Sc2MnIr5B2 (P4/mbm): theory against experiment

Net moment
- calculated, GGA-PBE: 0 μB/atom
- calculated, r2SCAN meta-GGA: 0 μB/atom
- lab: 0.12 μB (saturation moment per atom, approximate)

Lattice constant c
- calculated, GGA-PBE: 3.082 Å
- lab: 3.043 Å (Ti3Co5B2 type, 298 K)

Lattice constant a
- calculated, GGA-PBE: 9.39 Å
- lab: 9.405 Å (Ti3Co5B2 type, 298 K)